Calculated properties

Calculations on a top Ge atom (originally bonded to 5 O) carrying 3 acac (the surface has 3 H on its O atoms) on clean rutile GeO2(110) surface (simulation cell with a 1.43 nm² cross-section parallel to the surface) with r²SCAN+rVV10 (remark: crowded by its periodic images; sensitive to the slab's thickness) yield a Bader charge of the Ge atom of 2.62 e, a total Bader charge of the ligands of -1.78 e, an outward displacement of the Ge atom of 3.39 Å, a length of the Ge atom's shortest bond to the surface of 1.86 Å and a number of the Ge atom's remaining bonds to the surface of 1.

With r²SCAN+rVV10, we obtain for a substitutional Ge impurity at the Te site in rhombohedral Bi2Te3 (R-3m) (at the 6c lattice site, which has 3 bismuth and 2 tellurium atoms as neighbours (mean distance 3.36 Å)) a Bader charge of the Ge atom (defect charge +4) of 0.39 e and a Bader charge of the Ge atom (defect charge -2) of -0.15 e.